Within DD-PBE0 on HSE06 geometries, In on a lattice site in cubic carbon [Fd-3m, no. 227] (charge +1, spin 1, about C3v symmetry, nucleus: C with 4 C at 1.48 to 1.56 Å, 1.48 Å from the atom with the most spin, mean of 3 alike) is found to have an isotropic HFCC for ¹³C of -6.88 MHz, a ¹³C anisotropic hyperfine parameter b (A∥ = a + 2b) of 1.11 MHz and an integrated spin magnetization in the atom's Voronoi volume of 0.005 electrons.
Within r2SCAN on HSE06 geometries, Be on Si's site next to Ti on Si's site in 4H-SiC [P63mc] (4H polytype, charge -1, spin 1/2, on the hexagonal site of Si and the quasi-cubic site of Si, about C1 symmetry, nucleus: C with 3 Si at 1.86 Å, with the most spin) (remark: in a test radical the isotropic part was over 25% off the all-electron value) is found to have an isotropic HFCC for ¹³C of 108 MHz and a ¹³C anisotropic hyperfine parameter b (A∥ = a + 2b) of 51.0 MHz.